First-principles data

| Compound | Symmetry | Method | Result | expt. |
|---|---|---|---|---|
| La₅C₂I₉ | P1̄ | r2SCAN+rVV10 | calculated density 5.43 g/cc; energy above the convex hull of competing phases -18 meV atom⁻¹; cohesive energy per atom 4.64 eV atom⁻¹ | - |
| MgHgSi₂P₄ | I4̄ | r2SCAN meta-GGA | calculated density 4.01 g/cc; energy above the convex hull of competing phases -5 meV atom⁻¹; cohesive energy per atom 3.46 eV atom⁻¹ | - |
| MgZnTeSe | R3m | r2SCAN+rVV10 | calculated density 4.48 g/cc; energy above the convex hull of competing phases 146 meV atom⁻¹; cohesive energy per atom 3.03 eV atom⁻¹ | - |
| LiHg₂ | I4/mmm | r2SCAN meta-GGA | calculated density 11.09 g/cc; energy above the convex hull of competing phases -18 meV atom⁻¹; cohesive energy per atom 1.11 eV atom⁻¹; density of states at the Fermi level 0.22 per eV per atom | - |
| Rb₂TiTeO₆ | R3 | r2SCAN meta-GGA | calculated density 4.62 g/cc; energy above the convex hull of competing phases 9 meV atom⁻¹; cohesive energy per atom 4.62 eV atom⁻¹ | - |
| ZrBi | Cmcm | r2SCAN meta-GGA | calculated density 9.82 g/cc; energy above the convex hull of competing phases -50 meV atom⁻¹; cohesive energy per atom 4.46 eV atom⁻¹; density of states at the Fermi level 0.62 per eV per atom | - |
| AgGe4Te5 | I4/mmm | r2SCAN+rVV10 | calculated density 6.73 g/cc; energy above the convex hull of competing phases 40 meV atom⁻¹; cohesive energy per atom 3.22 eV atom⁻¹; density of states at the Fermi level 0.31 per eV per atom | - |
| beta-Ge3N4 | P63/m | r2SCAN+rVV10 | calculated density 5.30 g/cc; energy above the convex hull of competing phases -199 meV atom⁻¹; cohesive energy per atom 4.71 eV atom⁻¹ | Ge3N4 (rhombohedral, R-3): density = 5.25 g/cm³ (pycnometry) |
| MgCdSi₂As₄ | I4̄ | r2SCAN meta-GGA | calculated density 4.32 g/cc; energy above the convex hull of competing phases -2 meV atom⁻¹; cohesive energy per atom 3.26 eV atom⁻¹ | - |
| Ca₁₀Sb₄O₃ | I4/mmm | r2SCAN+rVV10 | calculated density 3.93 g/cc; energy above the convex hull of competing phases 76 meV atom⁻¹; cohesive energy per atom 4.32 eV atom⁻¹; density of states at the Fermi level 0.36 per eV per atom | - |
| NdMgNi4 | F-43m | r2SCAN meta-GGA | calculated density 7.74 g/cc; energy above the convex hull of competing phases -33 meV atom⁻¹; density of states at the Fermi level 0.56 per eV per atom | - |
| PdSbTe | P2₁3 | GGA-PBEsol | calculated density 8.48 g/cc; energy above the convex hull of competing phases -26 meV atom⁻¹; density of states at the Fermi level 0.44 per eV per atom | - |